{"compound": "Ba2Zn(BO3)2", "space_group": "No. 166", "method": "r2SCAN shifted to the HSE06 gap", "refractive index n (λ → ∞)": 1.82, "electronic contribution to the dielectric constant": 3.30, "optical constant n at 589 nm": 1.84, "long-wavelength refractive-index anisotropy": 0.085, "birefringence at 589 nm": 0.089, "Abbe number": 58}
{"compound": "BaMg6Zn6", "space_group": "No. 71", "method": "r²SCAN", "volume [Å³ per atom]": 19.7}
{"compound": "Rb2MoBrCl6", "space_group": "No. 1", "method": "r2SCAN+U+rVV10", "m* of holes at 14° from the normal to (100) [m_0]": 4.5, "mh* at 12° from [01−1] [m_0]": 7.8, "mh* at 23° from [1−1−1] [m_0]": 21}
{"compound": "RbLiCoCl4", "space_group": "No. 11", "method": "r2SCAN+U+rVV10", "mean Bader basin volume V_Bader of Rb [Å3]": 28.0, "mean Bader basin volume V_Bader of Li [Å3]": 3.8, "mean Bader basin volume V_Bader of Co [Å3]": 12.6, "mean Bader basin volume V_Bader of Cl [Å3]": 32.2}
{"compound": "Au7Sn", "space_group": "No. 12", "method": "r²SCAN", "C44 [GPa]": 18.1, "C55 [GPa]": 12.1, "C66 [GPa]": 12.7, "C15 [GPa]": -5.2, "C25 [GPa]": -2.4, "C35 [GPa]": 4.7}
{"compound": "Cs2BaNb2O7", "space_group": "No. 12", "method": "r²SCAN", "average partial charge on cesium by Bader partitioning [e]": 0.85, "average partial charge on barium by Bader partitioning [e]": 1.59, "average partial charge on niobium by Bader partitioning [e]": 2.81, "average partial charge on oxygen by Bader partitioning [e]": -1.27}
{"compound": "ZrCuGa2", "space_group": "No. 123", "method": "r²SCAN", "plasma energy [eV]": 5.04, "rms band velocity at the Fermi level [×10⁵ m/s]": 6.88, "resistivity–mean free path product (ρλ) [×10⁻¹⁶ Ω m²]": 14.6, "minimum unscreened plasma frequency [eV]": 4.75, "maximum Drude plasma frequency [eV]": 5.58, "ρλ product along the best axis [×10⁻¹⁶ Ω m²]": 11.4}
{"compound": "Tl2BiNpO8", "space_group": "No. 65", "method": "r²SCAN", "shortest Np–O distance [Å]": 2.07, "shortest Bi–O distance [Å]": 2.14, "shortest Tl–O distance [Å]": 2.22}
{"compound": "C6H5N3O3", "space_group": "No. 14", "method": "r2SCAN+rVV10", "average partial charge on carbon by Bader partitioning [e]": 0.37, "average partial charge on hydrogen by Bader partitioning [e]": 0.25, "average partial charge on oxygen by Bader partitioning [e]": -0.57, "average partial charge on nitrogen by Bader partitioning [e]": -0.58}
{"compound": "C15H12Cl2N2O2", "space_group": "No. 2", "method": "r2SCAN+rVV10", "electron effective mass along a direction 4° from [111] [m_0]": 15, "electron effective mass at 17° from the normal to the ac plane [m_0]": 41}
{"compound": "SbSe2", "space_group": "No. 12", "method": "r2SCAN+rVV10", "modulus of elasticity in shear [GPa]": 13.6, "E [GPa]": 35.2, "negative ratio of transverse to axial strain": 0.30, "density [g/cm³]": 5.64, "K [GPa]": 23.9, "universal anisotropy": 3.5}
{"compound": "Cs2In3Cl5", "space_group": "No. 12", "method": "r2SCAN+rVV10", "m*h,∥c [m_0]": 0.93, "b-axis hole mass mh,b [m_0]": 4.8, "mh* normal to the bc plane [m_0]": 5.0}